GGA-PBEsol predicts that rutile TiO2 codoped with 1 Al_Ti and 1 Ta_Ti per 8 f.u. (lowest arrangement found, (101) film clamped to the lattice of RuO2, space group P1) (remark: not checked against measurements; for one orientation of the dopants) has a lowest Γ-point optical phonon frequency (24-atom cell, no LO-TO splitting) of 43 1/cm and a max. optical phonon freq. at Γ (24-atom cell, no NAC) of 857 1/cm.

transition-state theory on HSE06-D3(BJ)//r²SCAN+rVV10 gives the reaction SiH2Cl2(g) → SiHCl2* + H* (dissociative adsorption) at two bonded surface atoms (bare Ge and bare Ge) on otherwise hydrogen-covered silicon (110) surface (1.25 nm² cell) (remark: r2SCAN+rVV10 missed its lab check on barriers) a log10 of the surface reaction rate constant in s⁻¹, starting from the adsorbed state, at 800 °C of 8.4 and a log10 of the surface reaction rate constant in s⁻¹, starting from the adsorbed state, at 1000 °C of 8.9.

PBEsol (partly with r²SCAN force constants) + T-matrix and Boltzmann transport predicts that Be on In's site in zinc-blende InAs in F-43m (charge -1, no free-carrier scattering, 1e20 defects/cm³) (remark: the same calculation in r2SCAN missed its lab check on dopants that give free carriers; the defect's scattering is probably a little low; the host's gap nearly or wholly closes in this functional) has a relative decrease in lattice thermal conductivity κL at 300 K of 30 % and a defect-induced thermal resistivity at 300 K of 21 m K/kW.

r²SCAN+rVV10 on rescaled rev-vdW-DF2 geometries gives O in place of one W atom 4.6 Å below the W(100) surface (O relaxes off the site) (remark: the same calculation in rev-vdW-DF2 missed its lab check on pure metals) an E_f(O_W) referenced to H2O(g) − H2(g) and solid W of 3.62 eV.

harmonic transition-state theory on RPBE//rev-vdW-DF2 gives CCHCHCO* dissociation into CHCHC* and CO* on Ni(111) a log10 of the forward rate constant in s⁻¹ at 200 °C of 7.8, a log10 of the forward rate constant in s⁻¹ at 300 °C of 8.7, a log10 of the forward rate constant in s⁻¹ at 400 °C of 9.4 and a log10 of the reverse rate constant in s⁻¹ at 300 °C, per site at unit coverages of 2.5.

harmonic transition-state theory on RPBE//rev-vdW-DF2 gives the reaction SiHBr* → SiH* + Br* on Mo/Si-terminated tetragonal MoSi2(110) a log10 of the forward rate constant in s⁻¹ at 200 °C of 8.4, a log10 of the forward rate constant in s⁻¹ at 300 °C of 9.2, a log10 of the forward rate constant in s⁻¹ at 400 °C of 9.8 and a log10 of the reverse rate constant in s⁻¹ at 300 °C, per site at unit coverages of 6.3.

HSE06 (partly with r²SCAN force constants) + T-matrix and Boltzmann transport gives Li_Ge in Ge-I (charge -3, Li relaxed off the site, like an interstitial beside a vacancy, no free-carrier scattering, 1e20 defects/cm³) (remark: the same calculation in r2SCAN missed its lab check on dopants that give free carriers; rough, as its electronic state depends on the k-points; rough, as an atom is too loosely held to be harmonic) a mean inverse phonon lifetime at 0.5 THz from defect-induced force-constant changes alone of 0.27 ns⁻¹, a mean inverse phonon lifetime at 1 THz from defect-induced force-constant changes alone of 6.3 ns⁻¹, a mean inverse phonon lifetime at 1.5 THz from defect-induced force-constant changes alone of 61 ns⁻¹, a mean inverse phonon lifetime at 2 THz from defect-induced force-constant changes alone of 120 ns⁻¹, a mean inverse phonon lifetime at 3 THz from defect-induced force-constant changes alone of 100 ns⁻¹ and a mean inverse phonon lifetime at 4 THz from defect-induced force-constant changes alone of 140 ns⁻¹.

harmonic transition-state theory on optB88-vdW//rev-vdW-DF2 gives the reaction WOCl2* → WCl2* + O* on Si-terminated tetragonal WSi2(112) (remark: the same calculation in rev-vdW-DF2 missed its lab check on barriers) a log10 of the forward rate constant in s⁻¹ at 200 °C of 6.4, a log10 of the forward rate constant in s⁻¹ at 300 °C of 7.5 and a log10 of the forward rate constant in s⁻¹ at 400 °C of 8.3.

r²SCAN on HSE06 geometries predicts that Al on N's site in wurtzite AlN in P63mc (charge +1, spin 3/2, about C3v symmetry, nucleus: Al with 4 N at 1.85 to 1.95 Å and 1 Al at 2.61 Å, 4.58 Å from the atom with the most spin, mean of 3 alike) (remark: the sign means little, as η is near 1) has a quadrupole coupling constant CQ(²⁷Al) of -6.98 MHz.

HISS gives the (V_Ga–V_N) defect complex in wurtzite GaN (net spin 1 μB at charge +3 and 2 μB at charge +2) (remark: the spin is unsure; may be a broken-symmetry spin state; this method missed its lab check) a (2+/3+) thermodynamic transition level above the valence band edge of 0.63 eV and a (2+/3+) thermodynamic transition level below the conduction band edge of 3.43 eV.

r²SCAN predicts that a Ga atom (neighbours O at 1.88, 1.90 and 1.90 Å; nearest metal Ga at 2.83 Å; 1.98 Å from the defect) with the most spin in its sphere at an O vacancy (charge +1; the missing O was bonded to 3 Ga; nearest metals Ga at 2.0 Å, Ga at 2.4 Å, Ga at 2.5 Å, Ga at 3.1 Å and Zn at 3.5 Å) in amorphous Ga-Zn-O with Ga:Zn = 5:1 (remark: a learned potential made the glass; this form is never the stable one in HSE06) has a s contribution to the local spin moment in the PAW sphere of 0.194 electrons, a l = 1 projected spin population in the atom's PAW augmentation sphere of 0.133 electrons and a local d spin magnetization in the PAW sphere of 0.001 electrons.

HSE06 on r²SCAN geometries gives the I1 stacking fault on (0001) in InN in P6_3mc (under 3% compressive strain along the plane's normal, counting the work against that constant stress) (remark: not checked against measurements) a fault energy per unit area of 69.9 mJ/m².